First-principles data

Calculations on substitutional Cd on the Ga site at the Ga-core 90° Shockley partial in GaAs [F$\bar{4}$3m, No. 216] (Burgers vector 1/6⟨112⟩, line along ⟨110⟩, glide plane (111), core structure: glide set, with the double-period reconstruction, one defect per 16.0 Å of line) with HSE06 on r²SCAN geometries (remark: the same calculation in r2SCAN missed its lab check in Si; includes the potential of a charged line, which depends on the cell) yield a binding energy to the dislocation (positive if they attract, Fermi level at mid-gap, charge +1 at the core and -1 in the bulk) of 0.42 eV and a binding energy to the dislocation (positive if they attract, charge -1) of 0.22 eV.